PbGeSi₁₄ [P4̄2m, #111] (+1.6% uniaxial strain along [001]) was studied in DFT-PBE, where its strain-induced change in total energy equals 1.867 meV/atom and its uniaxial stress (tension positive) equals 1.743 GPa.